crystal; space group; system; theory; remark; result; measured
Bi1 I1 Pb2; R-3m; -; DFT (r2SCAN); -; mean atomic volume 37.7 Å³ per atom; -
Ag3 C6 K1 N6 Zn1; P312; -; SevenNet-0 (machine-learned potential); -; mean atomic volume 20.2 Å³ per atom; -
Ga1 Hf1 Mg2; P4/mmm; -; DFT-LDA; -; "average DOS within approximately ±0.2 eV of the Fermi level 0.430 states/eV per atom; ⟨v_F⟩ 5.166 10⁵ m/s"; -
As1 Au1 Hf4 O2; P-6m2; -; MACE-MPA-0 (machine-learned potential); without LO-TO splitting; highest optical phonon frequency at Γ 227 cm^-1; -
Cu5 Ni3; P4mm; -; MS-PBEl; doubtful: it includes the strain energy of another functional's geometry; ΔE_f 0.04 eV atom⁻¹; -
Cu2CdSiSe2Te2; C2; -3% uniaxial strain along [001]; PET-OMAD-S (machine-learned potential); -; "total energy per atom referenced to zero strain 2.680 meV per atom; tension-positive uniaxial stress -1.117 GPa"; -
CmPt2; Fd-3m; at 12 GPa; hybrid DFT (HSE06); -; net spin moment 2.36 μB per atom; -
Hf1 Se6 Zr2; P-31c; under biaxial strain of +2% in the (0001) plane, other dimensions fixed; HLE17; -; hole conductivity effective mass (directional harmonic mean) 0.716 m₀; -
Ni2 Pd2 Pt3; I4mm; -; PET-OMat-S (machine-learned potential); -; mean atomic volume 14.2 Å³ per atom; -
Ge2 Mo1; P6_222; -1.5% (0001) biaxial strain; hybrid DFT (HSE06); -; theoretical electronic band gap 0.45 eV; unstrained Ge2 Mo1 (phase not stated): band gap = 0 eV (metallic, no gap)
C4H24Cl2N8NiO8S4; P-1; -; hybrid DFT (HSE06); doubtful; hole conductivity effective mass (directional harmonic mean) 4.736 m₀; -
Mn3 Ni6 Pd1 Pt2; Pmm2; -; hybrid DFT (HSE06); -; "average DOS within approximately ±0.4 eV of the Fermi level 0.304 states/eV per atom; spin polarization around the Fermi energy -30.71 %; largest on-site spin moment 4.115 μ_B"; -
Br3 In2 Na1; Immm; -; hybrid DFT (HSE06); -; mean atomic volume 34.0 Å³ per atom; -
Ir10 V1 W1; Imm2; -; PET-OMat-S (machine-learned potential); -; bulk modulus B_0 339 GPa; -
TaNbSi3C5; P3m1; +2% uniaxial strain along [1-100]; PBEsol+SOC; -; average DOS within approximately ±0.2 eV of the Fermi level 0.327 states/eV per atom; -
MoCu3Co2; P-6m2; -; vdW-DF-C09; doubtful: it includes the strain energy of another functional's geometry; ΔE_f 0.29 eV atom⁻¹; -
NbWMoTe6; P3m1; -; rVV10; -; theoretical electronic band gap 0.00 eV; -
Cr1 N2 Ta1; Cm; -; DFT (PBEsol); -; mean atomic volume 9.6 Å³ per atom; -
Fe2Pt7; P-31m; +1.5% uniaxial strain along [0001], other dimensions held; DFT (PBEsol); -; "avg. NN distance r_NN 2.689 Å; shortest Fe nearest-neighbour distance 2.686 Å; maximum distance from Fe to its first-shell neighbors 2.740 Å"; -
TiNb3CN3; P3m1; -2.4% uniaxial strain along [11-20]; PET-MAD-S 1.6 (machine-learned potential); -; "total energy per atom referenced to zero strain 4.932 meV per atom; tension-positive uniaxial stress -6.083 GPa"; -
ordered Sr0.5Ca0.5HfO3; Pmn2_1; -; TM; doubtful: it includes the strain energy of another functional's geometry; ΔE_f -3.50 eV atom⁻¹; -
Be1 Cu2 Pb1 Se4; Ama2; +3% shear deformation between [010] and [001]; hybrid DFT (HSE06); -; average DOS within approximately ±0.4 eV of the Fermi level 0.196 states/eV per atom; -
Ti2PdNi3Al2; P3m1; +2% uniaxial strain along [1-100]; PBEsol+DMFT; -; "maximum long-time d-shell magnetic moment in the paramagnetic phase 0.155 μ_B; largest instantaneous d-electron local moment 1.624 μ_B; quasiparticle mass enhancement 1.192"; -
monoclinic AgSbS2; C2/c; relaxed from C2; DFT (r2SCAN); -; theoretical minimum direct band gap 1.751 eV; band gap = 1.7 eV (miargyrite)